First-principles data

According to RPBE, TiSiC₂ in P3m1 has a mean electron effective mass of 2.60 electron masses.

At the PBE+D3(BJ) level, Li2SrSnS4 in I-42m shows a mean electron effective mass of 0.73 electron masses.

According to GFN1-xTB (tight binding), AlB₅N₆ in R32 ((0001) biaxial strain, ε = -1%) has a mean electron effective mass of 1.22 electron masses.

At the r2SCAN level, ZrPtS₄ in C2/m shows a mean electron effective mass of 0.42 electron masses.

According to PBEsol, antifluorite Li2Te in Fm-3m (at 0.5 GPa) has a mean electron effective mass of 0.34 electron masses.

At the PBEsol level, Na2Zn2CSe in P4mm (+1.5% uniaxial strain along [110]) shows a mean electron effective mass of 0.11 electron masses.

According to mBJ, LuBiAl₂O₆ in R3 ((0001) biaxial strain, ε = -1.2%) has a mean electron effective mass of 0.51 electron masses.

At the PBEsol level, BaSr₂Hf₃O₉ in P3̄m1 shows a mean electron effective mass of 0.48 electron masses.

According to PBEsol, ZrSiC2 in Cm has a mean electron effective mass of 0.61 electron masses.

At the PBEsol level, Li₂TaAsO₆ in R3̄ shows a mean electron effective mass of 0.68 electron masses.

At the PBE level, YNbO4 in P4/nbm shows a mean electron effective mass of 3.61 electron masses.

At the vdW-DF-cx level, B₄N₃P in Amm2 shows a mean electron effective mass of 0.83 electron masses.

According to PBEsol, In₂GaBN₄ in Pm has a mean electron effective mass of 0.14 electron masses.

In experiments on unstrained TiO2 (anatase, I41/amd), the electron mass is 1 m_e (approximate). At the PBE level, brookite titanium dioxide (+3% uniaxial strain parallel to [010]) (remark: doubtful) shows a mean electron effective mass of 1.70 electron masses.

At the PBE level, Zn₄S₃Se in P3m1 (+1% uniaxial strain parallel to [0001]) shows a mean electron effective mass of 0.16 electron masses.

According to PBEsol, HfTiSi₂O₈ in I4̄m2 has a mean electron effective mass of 3.32 electron masses.